Calculated properties

Q: What does SevenNet-0 (machine-learned potential) give for neutral V_Au in tetragonal Ni2AuCu (I-4m2, #119) (32-atom supercell, elemental reference states)?
A: The E_form is 1.31 eV.

Task: estimate the PET-OMAD-S (machine-learned potential) result for neutral V_N in orthorhombic Hf2N (dihafnium nitride) (Pnnm, #58) (24-atom host supercell, N-rich regime).
Answer: E_form 4.28 eV